| Formula | Space group | System | Method | Remark | Initial-state ΔBE(Hf 4f) vs. defect-free crystal (single atom at r = 3.1 Å from defect center) [eV] | Initial-state ΔBE(Hf 4f) vs. defect-free crystal (single atom at r = 3.2 Å from defect center) [eV] | Initial-state ΔBE(Hf 4f) vs. defect-free crystal (single atom at r = 3.5 Å from defect center) [eV] | Initial-state ΔBE(Hf 4f) vs. defect-free crystal (single atom at r = 3.6 Å from defect center) [eV] | Initial-state ΔBE(Hf 4f) vs. defect-free crystal (single atom at r = 3.7 Å from defect center) [eV] | Initial-state ΔBE(Hf 4f) vs. defect-free crystal (single atom at r = 4.1 Å from defect center) [eV] |
|---|---|---|---|---|---|---|---|---|---|---|
| monoclinic HfO2 | P21/c, monoclinic | S-Si pair (S_{O}–Si_{Hf}), charge 0, on the O site with 4 Hf at 2.14 to 2.25 Å | DFT-r2SCAN | such values missed their lab check, which had only other elements; the frozen core may make Hf's shifts 10 to 20% too large | -0.17 | -0.30 | -0.02 | 0.27 | -0.09 | -0.25 |